Computed values

monoclinic HfO2 (#14), Si on the Hf site (SiHf) by HSE06 (remark: some electrons of Si_Hf(-2) may be the host's own) => transition level ε(-1/-2) measured from the VBM 4.99 eV, transition level ε(-1/-2) measured down from the CBM 0.69 eV
periclase (MgO), complex formed by Ga on the Mg site and Na on the Mg site (GaMg–NaMg) by r2SCAN => transition level ε(0/-2) measured from the VBM 5.28 eV
MgTeO4 (P2/c), interstitial Mg by r²SCAN with HSE06 band edges (remark: further charges may be stable) => transition level ε(+2/0) measured from the VBM 2.81 eV, transition level ε(+2/0) measured down from the CBM 0.81 eV
La3ONS2 (C2/m), interstitial H by HSE06 => transition level ε(+1/-1) measured from the VBM 2.36 eV, transition level ε(+1/-1) measured down from the CBM 0.57 eV